tetragonal HoAs₂O₄I [P4/mmm] by DFT-PBEsol -> ΔH_f -1.76 eV/atom
monoclinic Ni₅PtFe₄ [C2/m] by SevenNet-0 (machine-learned potential) -> ΔH_f -0.05 eV/atom
trigonal Zn₂TlKP₂ [P3̄m1] by PET-OMat-S (machine-learned potential) -> ΔH_f -0.29 eV/atom
MgTa2S4 [Pnnm] by DFT-PBEsol -> ΔH_f -1.29 eV/atom
rhombohedral SnZn₂GeS₆ [R3] by r2SCAN+D3(BJ) -> ΔH_f -0.57 eV/atom
Bi2YS4I [C2/m] by DFT (LDA) (remark: doubtful: it includes the strain energy of another functional's geometry) -> ΔH_f -1.07 eV/atom
monoclinic CrZr₅N₆ [C2/m] by DFT-HSE06 (remark: not the ground state) -> ΔH_f -1.61 eV/atom
tetragonal NiPtCo₃Mn₅ [P4mm] by DFT (LDA) (remark: doubtful: it includes the strain energy of another functional's geometry) -> ΔH_f 0.12 eV/atom
cubic AlCuAgTi [F4̄3m] by PET-OMat-S (machine-learned potential) -> ΔH_f -0.16 eV/atom
Ru4Fe2NiAl7 [C2/m] by DFT-r2SCAN (remark: doubtful: it includes the strain energy of another functional's geometry) -> ΔH_f -0.61 eV/atom
MgCu2Zn3Si2 [P3m1] by DFT (LDA) (remark: doubtful: it includes the strain energy of another functional's geometry) -> ΔH_f 0.04 eV/atom
orthorhombic MoInN₂ [Pmm2] by PET-MAD-S 1.6 (machine-learned potential) (remark: doubtful: it relaxed to a cell whose proportions differ from the given one's by over 8%) -> ΔH_f 0.07 eV/atom
Mg4In3Ga [P4/mmm] by DFT-PBEsol -> ΔH_f -0.13 eV/atom
hexagonal PtSe₂ [P6₃/mmc] by r2SCAN+rVV10 -> ΔH_f 0.01 eV/atom
monoclinic Rh₁₀SiGe₅ [Pm] by DFT-HSE06 -> ΔH_f -0.72 eV/atom
trigonal ZnHg₅S₄Te₂ [P3m1] by PET-MAD-S 1.6+D3(BJ) (machine-learned potential) -> ΔH_f -0.30 eV/atom
tetragonal In₄Pt₃IrSr₂ [P4̄m2] by DFT-HSE06 -> ΔH_f -0.68 eV/atom
rhombohedral AgLaSeTe [R3̄m] by DFT-PBEsol -> ΔH_f -1.16 eV/atom
rhombohedral Cu₃Pt₂Mo₃ [R32] by DFT (LDA) (remark: doubtful: it includes the strain energy of another functional's geometry) -> ΔH_f 0.13 eV/atom
SrMg2Ni [Cmcm] by PET-OMat-S (machine-learned potential) -> ΔH_f -0.12 eV/atom
monoclinic BeSnPbSe₃ [P2₁/m] by optB86b-vdW (remark: doubtful: it includes the strain energy of another functional's geometry) -> ΔH_f -0.49 eV/atom
monoclinic MoRe₄Ta₂ [C2/m] by vdW-DF2 -> ΔH_f -0.12 eV/atom
trigonal Al₂Au₂Ni₂TaZr [P3m1] by DFT-HSE06 (remark: doubtful: it includes the strain energy of another functional's geometry) -> ΔH_f -0.47 eV/atom
orthorhombic ZnNiAs [Pmn2₁] by DFT-PBEsol -> ΔH_f -0.20 eV/atom
Re3FePdNi3 [P4mm] by DFT-PBEsol -> ΔH_f 0.07 eV/atom
orthorhombic Al₄AgIrSc₂ [Amm2] by DFT-PBEsol -> ΔH_f -0.61 eV/atom
tetragonal Ta₂Ge [I4/mcm] by PET-MAD-S 1.6 (machine-learned potential) -> ΔH_f -0.35 eV/atom
BaPt3Si [P4/nmm] by DFT-PBEsol -> ΔH_f -0.75 eV/atom
monoclinic BiYNa₂O₄ [P2/m] by MACE-MPA-0 (machine-learned potential) -> ΔH_f -2.19 eV/atom
Cu6MgGe [Amm2] by PET-OMat-S (machine-learned potential) -> ΔH_f -0.03 eV/atom
rhombohedral ZnAu₂PdY₄ [R3̄m] by vdW-DF-cx -> ΔH_f -0.76 eV/atom
AuCu3 [Pmm2] by OFR2 -> ΔH_f 0.02 eV/atom; vs experimental value: AuCu3 (phase not stated): formation enthalpy -6.84 kcal/mol (298.15 K)